Calculated properties

At the r2SCAN+U level, rhombohedral barium chromium fluoride BaCr$_{2}$F$_{12}$ (R$\bar{3}$) shows a reaction energy for F$_{2}$ evolution of 0.74 eV per molecule and a relative mass loss Δm/m$_{0}$ for the first F$_{2}$ release step of 4.0 %.